Simulation summary

1. Nb2PtCu [I4/mmm]: DFT (r2SCAN) phonon-limited resistivity at 300 K 13.8 μΩ cm
2. ZrTaAl [Imma, #74]: DFT (r2SCAN) phonon-limited resistivity at 300 K 61.5 μΩ cm
3. TaCu5 [P4/mmm, #123]: DFT (r2SCAN) phonon-limited resistivity at 300 K 13.9 μΩ cm
4. ZrTiNbN3 [P312, #149]: DFT (PBEsol) phonon-limited resistivity at 300 K 34.4 μΩ cm
5. AgAl4Si [R-3m, #166]: DFT (PBEsol) phonon-limited resistivity at 300 K 16.0 μΩ cm
6. Mg5Y3 [I4/mmm, #139]: DFT (PBEsol) phonon-limited resistivity at 300 K 50.8 μΩ cm
7. V6RhPd [Pm-3]: DFT (PBEsol) phonon-limited resistivity at 300 K 93.5 μΩ cm
8. Au2Pd2In [C2/m, #12]: DFT (PBEsol) phonon-limited resistivity at 300 K 4.7 μΩ cm
9. TaZnGaAl [I-4m2, #119]: DFT (r2SCAN) phonon-limited resistivity at 300 K 15.0 μΩ cm
10. Mg2NiAu [Fm-3m, #225]: DFT (PBEsol) phonon-limited resistivity at 300 K 6.8 μΩ cm
11. Ti4AlN2S [P-6m2, #187], cell parameters taken from Ti4AlC2S: DFT (PBEsol) phonon-limited resistivity at 300 K 32.8 μΩ cm
12. Mg2TaAlB8 [P6/mmm, #191]: DFT (PBEsol) phonon-limited resistivity at 300 K 10.2 μΩ cm